First-principles data

- wurtzite aluminum nitride, defect pair of Al-site Sc and Al-site Zr (ScAl–ZrAl), charge -1, spin 1, about Cs symmetry, nucleus: N with 3 Al at 1.87 to 1.89 Å, 1 Sc at 2.13 Å and 1 Zr at 2.71 Å, 2.71 Å from the atom with the most spin: r²SCAN on HSE06 geometries (remark: in a test radical the isotropic part was over 25% off the all-electron value) ¹⁴N isotropic hyperfine coupling constant 0.82 MHz, axial part b of the ¹⁴N hyperfine interaction (A∥ = a_iso + 2b) 0.63 MHz
- BN (F-43m), Mg on B's site next to a vacancy of B, charge -1, spin 1/2, about C1 symmetry, nucleus: N with 3 B at 1.51 to 1.53 Å, with the most spin: HSE (remark: the ground state is unsure) ¹⁴N isotropic hyperfine coupling constant 45.2 MHz, axial part b of the ¹⁴N hyperfine interaction (A∥ = a_iso + 2b) 32.6 MHz, ¹⁴N quadrupole coupling constant e²qQ/h 2.25 MHz, electric field gradient asymmetry parameter 0.06, local spin population from Voronoi analysis 0.609 electrons, site-projected net spin of s character (PAW sphere) 0.024 electrons
- wurtzite gallium nitride, defect pair of Ga-site Fe and Li in an interstitial position (Fe(Ga)–Li(i)), charge +1, spin 5/2, about Cs symmetry, nucleus: N with 3 Ga at 1.94 to 1.95 Å and 1 Fe at 1.97 Å, 1.97 Å from the atom with the most spin: DD-PBE0 on HSE06 geometries ¹⁴N isotropic hyperfine coupling constant 5.02 MHz, axial part b of the ¹⁴N hyperfine interaction (A∥ = a_iso + 2b) 0.97 MHz, ¹⁴N quadrupole coupling constant e²qQ/h -0.66 MHz, local spin population from Voronoi analysis 0.177 electrons